First-principles data

* 4H-SiC, gallium-for-silicon substitution (Ga_{Si}), minimum-energy configuration at every charge state: HSE06 (remark: not checked against measurements) lowest principal value of the elastic dipole (positive if it expands the crystal) (charge -1, Fermi level at the valence band top) 5.3 eV, middle principal value of the elastic dipole (positive if it expands the crystal) (charge -1, Fermi level at the valence band top) 5.3 eV, highest principal value of the elastic dipole (positive if it expands the crystal) (charge -1, Fermi level at the valence band top) 9.2 eV
* am-InGaZnO4 with a surface OH concentration of 6.9 per nm², Cl atom (bonded to Ga of the surface) of reacted SiH2Cl2 (split into ClH2Si (on O) and Cl (on Ga)), adsorbate coverage of 0.86 per nm²: r2SCAN+rVV10 (remark: one small patch, and a learned potential made the glass; the surface is metastable, as it has a lower form; other products may be lower) bond length Cl-Ga (to the surface) 2.17 Å, height above the adsorbate-free surface's top heavy atom 1.0 Å
* the aqueous cleavage of the Si-Si bond of SiH2(OH)-Si(SiH3)3 (a cluster model of silicon) by F⁻, 3 further explicit waters, etchant at 1 mol/L, associative path: ωB97M-V/SMD//B3LYP-D4 (remark: this method missed its lab check; the change with temperature is unreliable; B3LYP-D4 and ωB97M-V disagree, so the saddle may be misplaced) Gibbs energy barrier at 80 °C (largest rise from the reactants or any minimum reached first) 50.9 kJ/mol, log10 of the Eyring rate per bond in s⁻¹ (80 °C, 1 mol/L of etchant) 5.3
* free-standing ZrO2 slab (parent phase: tetragonal P42/nmc, orientation: (112), cation layers: 8), top and bottom surfaces each with 3 O swapped for as many NH per 37 Å², Miller indices of the 3.6 × 3.6 × 5.2 Å cell: PBEsol on r2SCAN+rVV10 geometries (remark: not checked against measurements; sensitive to the arrangement of H) magnitude of the difference between its faces' vacuum levels 0.00 eV
* α-cristobalite SiO2(101) with 4.9 single silanols per nm², gain peak (mostly the O-H stretch of hydrogen-bonded OH bonded to Si; the lower in wavenumber of 2 such) in the infrared difference spectrum (after less before, reacting groups only, field normal to the surface, 20 cm-1 line width) of the step O-H* + Hf(MeCp)2Me(OMe) → O-Hf(MeCp)2(OMe)* + CH4, 1.6 nm² cell: r2SCAN+rVV10 (remark: such values missed their lab check in r2SCAN+rVV10; the product may have lower forms) harmonic wavenumber 3461 cm-1
* HfCl4 on unpassivated GaSb(110), undissociated, 0.63 molecules/nm²: r2SCAN+rVV10 shortest bond from adsorbate Hf to surface Sb 3.16 Å, largest change in Hf-Cl bond length on adsorption 0.084 Å
* Co [No. 194], cleavage through a sheet of interstitial H in the (0001) plane, Γ_H = 4.78 nm⁻² (1 per 4 primitive 2D cells), cell charge q = 0, cleaved between atomic planes spaced by 1.98 Å: RPBE on rescaled PBEsol geometries (remark: not checked against measurements) change in the rigid work of separation per H atom (from the pure crystal's) -0.62 eV, peak traction (in rigid separation, estimated at PBEsol's peak opening) 27.4 GPa, relative change in the peak traction (from the pure crystal's, estimated at PBEsol's peak opening) -5.4 %
* amorphous SiOCN with 11% H (modelled as Si40O40N18C10H14), reaction Si-N + NH3 → Si-NH2 + H-N of one molecule with one Si-N bond, mean over 3 typical bonds: rev-vdW-DF2 on r2SCAN+rVV10 geometries (remark: barely checked against measurements; the glass is a bond-switching model; probably about 0.2 eV too low, to judge by coupled cluster on molecules; at some sites the attacked bond doesn't fully break; at some sites a higher saddle may lie on the way; at some sites it includes the molecule's move from another atom, where it may react more easily) activation barrier (from the molecule's lowest state beside the bond) 2.57 eV
* ZrO2 (polar orthorhombic Pca2₁) doped with Zn on 3.12% of the cation sublattice and charge-balanced by vacancies on 1.56% of O sites, (111) thin film under +2% biaxial strain, one quasirandom Zr31ZnO63 supercell: r2SCAN+rVV10 mean Bader charge of Zn 1.36 e, mean Bader charge of Zr 2.69 e, mean Bader charge of O -1.34 e
* Cl substitutional at the S site of freestanding single-layer 1T-SnS2: rev-vdW-DF2 (remark: a shallow level, mostly set by the cell's size; depends on the cell's size; such values missed their lab check) transition level above valence band (+1/0) 1.10 eV, transition level below conduction band (+1/0) 0.38 eV, transition level relative to the vacuum level (+1/0) -5.85 eV
* amorphous Si3N4 with surface densities of 4.3 NH2 and 4.3 NH per nm², tetrakis(dimethylamido)molybdenum adsorbed on a full inhibitor layer of acetylacetone (enol) (bound by Hacac + NH2* → C5H7O2* + NH3; 3.4 per nm²), slab cell with a surface area of 1.16 nm²: r2SCAN+rVV10 (remark: not checked against measurements; one patch of a glass that a learned potential made; the slab has a lower form) molecular adsorption energy (negative if bound) -0.94 eV
* He–Pt pair (neutral atoms, isolated), pair energy minus the sum of the isolated-atom energies, lowest state found: scalar-relativistic ωB97M-V (remark: not checked against measurements; lacks spin-orbit coupling, which matters here) interaction energy (1.2 Å apart) 5.101 eV, interaction energy (1.3 Å apart) 2.809 eV, interaction energy (1.4 Å apart) 1.530 eV, interaction energy (1.5 Å apart) 0.840 eV, interaction energy (1.6 Å apart) 0.488 eV, interaction energy (1.8 Å apart) 0.253 eV
* WO2Cl2 + CH3OH → WO2(CH3O)Cl + HCl (gas-phase protonolysis): transition-state theory with Eckart tunneling on ωB97M-V//ωB97X-D3(BJ) (remark: this method missed its lab check on rates) log10 of the rate constant in cm³ molecule⁻¹ s⁻¹ (100 °C, high-pressure limit) -17.3, log10 of the rate constant in cm³ molecule⁻¹ s⁻¹ (200 °C, high-pressure limit) -16.7, log10 of the rate constant in cm³ molecule⁻¹ s⁻¹ (300 °C, high-pressure limit) -16.2, log10 of the rate constant in cm³ molecule⁻¹ s⁻¹ (400 °C, high-pressure limit) -15.9
* 4-cation-layer rutile (P42/mnm) SnO2(110) slab in vacuum, 2×1 slab model with a 43 Å² cross section, 2 HCl added to each of its two faces: PBEsol on r2SCAN+rVV10 geometries (remark: not checked against measurements; sensitive to the arrangement of H) magnitude of the difference between its faces' vacuum levels 0.00 eV
* one N atom replacing one O atom in amorphous In-Zn oxide (In:Zn atomic ratio 1:1), mean for 5 sites with 3 indium and 1 zinc next to the defect anion, Fermi level at the bottom of the conduction band, ½N2 and ½O2 as references: HSE06 (remark: a learned potential made the glass; not checked against measurements, and a related check on crystals missed) formation energy (charge -1) 4.22 eV
* reaction AlCpI* → AlI* + (Cp)* on Al/Ni-terminated NiAl(110): harmonic transition-state theory on RPBE//rev-vdW-DF2 (remark: the saddle has no imaginary mode on a rigid slab) log10 of the forward rate constant in s⁻¹ (200 °C) 1.6, log10 of the forward rate constant in s⁻¹ (300 °C) 3.3, log10 of the forward rate constant in s⁻¹ (400 °C) 4.5, log10 of the backward rate constant in s⁻¹ (300 °C, per site at unit coverages) 8.0
* BH3* → BH2* + H* on Mo(110): harmonic transition-state theory on optB88-vdW//rev-vdW-DF2 (remark: the same calculation in rev-vdW-DF2 missed its lab check on barriers) log10 of the forward rate constant in s⁻¹ (200 °C) 9.8, log10 of the forward rate constant in s⁻¹ (300 °C) 10.5, log10 of the forward rate constant in s⁻¹ (400 °C) 11.0, log10 of the backward rate constant in s⁻¹ (300 °C, per site at unit coverages) 7.9, log10 of the reaction probability per collision from the gas (300 °C) 0.0
* monoclinic HfO2 [P21/c], Cu on Hf's site, charge +1, spin 1, about C1 symmetry, nucleus: Hf with 7 O at 2.06 to 2.17 Å, 4.44 Å from the atom with the most spin: HSE06 (remark: hardly checked against measurements for such a metal; a lower, rearranged state exists; the ground state is unsure; the isotropic part lacks core polarization) isotropic ¹⁷⁷Hf hyperfine coupling a -11.9 MHz, axial ¹⁷⁷Hf hyperfine coupling b (A∥ = a + 2b) 0.34 MHz
* LiIrB [No. 70], crystal structure from r²SCAN, cell edges a, b, c in order of increasing length: HSE06 + Boltzmann transport with a constant mean free path (remark: the same calculation in r2SCAN missed its lab check) ordinary weak-field Hall coefficient at 295 K (negative if electron-like) (field along a) 17.5 ×10⁻¹⁰ m³/C, ordinary weak-field Hall coefficient at 295 K (negative if electron-like) (field along b) 19.1 ×10⁻¹⁰ m³/C, ordinary weak-field Hall coefficient at 295 K (negative if electron-like) (field along c) -30.7 ×10⁻¹⁰ m³/C, ordinary weak-field Hall coefficient at 295 K (negative if electron-like) (averaged over directions) 1.97 ×10⁻¹⁰ m³/C
* C substituting for Si at the Σ9 (221)[1-10] symmetric tilt grain boundary in fluorite CoSi2, Si-site substitution, d = 2.0 Å from the GB plane, GB area per solute 1.27 nm²: r2SCAN (remark: not checked against measurements) segregation energy from a substitutional site in bulk CoSi2 (negative if bound) -1.01 eV
* Mn adatom on free-standing graphene with a divacancy: HSE06+rVV10 on r2SCAN+rVV10 geometries (remark: not checked against measurements; leaving the opening costs more) barrier to pass through the sheet from where it lands 0.23 eV
* aqueous-phase conversion of [In(H2O)6]³⁺ to [In(C6H12NO4)(H2O)3]²⁺ by uptake of C6H12NO4⁻ and loss of 3 H2O, ligand, in any protonation state: bicinate: r2SCAN-D4/SMD//B3LYP-D4 with 12 explicit outer waters (remark: the same calculation in ωB97M-V/SMD missed its lab check; the method's mean absolute error on like measurements is 1.9 log units) log10 of the binding constant at 25 °C 11.1
* the gas-phase dissociative ionization e⁻ + InEt2 → InEt⁺ + C2H5 + 2 e⁻: CCSD(T)//ωB97X-D3(BJ) (remark: not checked against measurements) thermochemical threshold energy at 0 K 7.89 eV
* In-Zn-O in the amorphous phase (In:Zn at. ratio 5:1), O atom (bonded to 3 In at 2.04 to 2.14 Å), sample 1, generated by quenching, no defect introduced: HSE06 on r2SCAN geometries (remark: such values missed their lab check; a learned potential made the glass) quadrupole coupling C_Q of ¹⁷O 4.99 MHz
* CaIn [No. 221], r²SCAN geometry: r2SCAN + SOC (remark: the lattice has imaginary phonons at 295 K in one or more functionals) mean Fermi velocity 10.2 ×10⁵ m/s
* gaseous SiEt2Cl, name: chlorodiethylsilicon: r2SCAN-D4//ωB97X-D3(BJ) (remark: this method's mean absolute error is over its lab check's limit) adiabatic electron affinity 1.41 eV
* electron-induced dipolar dissociation of gaseous CF3Cl into F⁻ and CF2Cl⁺: ωB97M-V//ωB97X-D3(BJ) (remark: not checked against measurements) thermochemical threshold energy at 0 K 10.34 eV
* single Ir adatom on Ir(111) at +3% biaxial strain: r2SCAN+rVV10 (remark: the program warned about an electronic state) distance to the nearest Ir atom (at its lowest site) 2.39 Å, height above the clean surface's outermost atom (at its lowest site) 1.50 Å, Bader charge (at its lowest site) -0.06 e, magnitude of its Hirshfeld spin moment (at its lowest site) 0.32 μB
* gas-phase DEA reaction W(CF3)Cl5 + e⁻ → W(CF3)Cl4⁻ + Cl: r2SCAN-D4//ωB97X-D3(BJ) (remark: not checked against measurements) thermochemical threshold energy at 0 K -0.99 eV
* Sr/1H-MoS2 monolayer with one upper-face S monovacancy (one Sr atom, no substrate), at the transition state for crossing the sheet: r2SCAN+rVV10 (remark: an electronic state is unsure) deformation energy of the sheet 7.24 eV
* θ-Al2O3 [No. 12], vacancy on the oxygen sublattice (V_{O}), charge -1, spin 1/2, on the O site with 3 Al at a mean 1.79 Å, about Cs symmetry, nucleus: O with 3 Al at 1.75 to 1.90 Å, 1.9 Å from the atom with the most spin, mean of 2 alike: r2SCAN on HSE06 geometries (remark: in a test radical the isotropic part was over 25% off the all-electron value) isotropic ¹⁷O hyperfine coupling a -42.6 MHz, axial ¹⁷O hyperfine coupling b (A∥ = a + 2b) -3.47 MHz
* α-AlF3(01-12) at its fivefold-coordinated site, reaction Al* + 3 F* + 2 HCl(g) → Al vacancy + AlFCl2(g) + 2 HF(g) at a top Al atom (originally bonded to 5 F), A = 1.92 nm² per surface cell: rev-vdW-DF2//r2SCAN+rVV10 (remark: r2SCAN+rVV10 missed its lab check on which materials etch) overall reaction energy per atom removed 5.24 eV